DFT results

* HfZrO4 (hafnium zirconate) [Pc]: HSE06 calculated smallest direct gap 5.94 eV, bandgap calculated with spin–orbit coupling (SOC) 5.64 eV
* LiSrAlN2 [P21/c]: DD-RSH-CAM with spin-orbit coupling calculated DD-RSH-CAM direct–fundamental gap difference Eg,dir − Eg 0.07 eV
* SnGe3S6 [P21]: r2SCAN bulk modulus B 13 GPa
* Cu2CdSiS4 [Pc], (110) facet: r2SCAN (remark: may be polar) surface energy per unit area 0.36 J/m^2
* NbNi4As2 [P42/mnm], (111) facet, spin polarisation off: r2SCAN surface energy per unit area 1.52 J/m^2
* Ag2ZnSnTe4 [I-42m]: r²SCAN+rVV10 calculated band gap 0.00 eV
* SbB3N3Cl3 [P21]: r²SCAN+rVV10 formation enthalpy -1.25 eV atom⁻¹
* La5Bi3 [P63/mcm]: r²SCAN+rVV10 calculated density 8.06 g cm⁻³, E_hull (compound itself excluded from the hull) 12 meV per atom, E_coh per atom 4.61 eV atom⁻¹, electronic density of states at the Fermi level N(EF) 0.72 per eV per atom